DFT results

Pd6Sn2Sb [P-62m, No. 189] | DFT-r2SCAN | colour CIELAB (L*) 81 | colour CIELAB (a*) -2 | colour CIELAB (b*) 5 | colour CIELAB (C*) 6